First-principles data

r²SCAN+rVV10 run on Tl2LiSbCl6 in C2/m, No. 12, Ti at the Sb position, 1 in 4 finished: net μ_spin per cell = 1 μB, maximum local spin moment = 0.865 μB
optPBE-vdW run on Ta3FeS6 in P6322, Co substituting for Fe, 1 in 4 (remark: doubtful) finished: net μ_spin per cell = 1.714 μB
r2SCAN run on H4MnO2Br2 in C2/m, No. 12, neutral Mn self-interstitial, 36-atom cell (remark: not the ground state) finished: net μ_spin per cell = 25 μB, maximum local spin moment = 4.526 μB
r²SCAN+SOC run on tetragonal silicon disulfide, Ni at the Si position, 1 in 8 finished: net μ_spin per cell = 1.998 μB, maximum local spin moment = 0.964 μB, largest orbital moment magnitude on any atom = 0.034 μB
r²SCAN+D4 run on BiTeO4 in P1, I substituting for Te (3-fold site), 1 in 8 (remark: doubtful) finished: net μ_spin per cell = 0.333 μB, maximum local spin moment = 0.052 μB
r²SCAN+rVV10 run on ScInO3 in R3, H substituting for O (site 2 of 2), 1 in 24 finished: net μ_spin per cell = 1 μB, maximum local spin moment = 0.167 μB
PBEsol run on MgCdZn2Te4 in P3m1, Bi substituting for Te (next to 4 Zn), 1 in 16 (remark: doubtful: the moment doesn't fit the electron count, so bands are partly filled on this k-mesh) finished: net μ_spin per cell = 0.555 μB, maximum local spin moment = 0.105 μB
r2SCAN run on In3GaAl4N8 in Cm, neutral N vacancy (site 8 of 8), 32-atom cell (remark: doubtful: the moment doesn't fit the electron count, so bands are partly filled on this k-mesh) finished: net μ_spin per cell = 0.562 μB, maximum local spin moment = 0.018 μB
EV93 run on Ti2ZrSiO8 in Cmmm, No. 65, neutral O-site vacancy (next to 1 Si and 2 Ti), 48-atom cell (remark: doubtful: the moment doesn't fit the electron count, so bands are partly filled on this k-mesh) finished: net μ_spin per cell = 1.069 μB, maximum local spin moment = 0.252 μB
r²SCAN+rVV10 run on LiFeMoO4Cl in P21/m, Ag substituting for Fe, 1 in 4 finished: net μ_spin per cell = 13 μB, maximum local spin moment = 3.747 μB
TM run on calcium magnesium germanide (CaMgGe) in P4/nmm, No. 129, P at the Ge position, 1 in 8 (remark: doubtful: the moment doesn't fit the electron count, so bands are partly filled on this k-mesh) finished: net μ_spin per cell = 0.685 μB, maximum local spin moment = 0.023 μB
r2SCAN run on Cs2Rb2HgBi2 intermetallic in R-3m, No. 166, Sn at the Bi position, 1 in 8 finished: net μ_spin per cell = 1 μB, maximum local spin moment = 0.221 μB
r2SCAN run on MgNa4Si2Se6 in C2, No. 5, neutral Mg on the Na site (site 3 of 4), 26-atom cell finished: net μ_spin per cell = 1 μB, maximum local spin moment = 0.202 μB
PBEsol+SOC run on lanthanum yttrium scandium oxide (LaY2Sc3O9) in P1, No. 1, Ca at the Y position (site 1 of 2), 1 in 4 finished: net μ_spin per cell = 0.988 μB, maximum local spin moment = 0.392 μB, largest orbital moment magnitude on any atom = 0.003 μB
PBEsol run on Ba2Mg2Sb2O in P63/mmc, neutral Ba vacancy (3-fold site), 42-atom cell (remark: doubtful: the moment doesn't fit the electron count, so bands are partly filled on this k-mesh) finished: net μ_spin per cell = 0.881 μB, maximum local spin moment = 0.037 μB
r2SCAN run on scandium chromium sulfide (ScCrS3) in R-3, No. 148, Hf at the Sc position, 1 in 6 finished: net μ_spin per cell = 19 μB, maximum local spin moment = 3.012 μB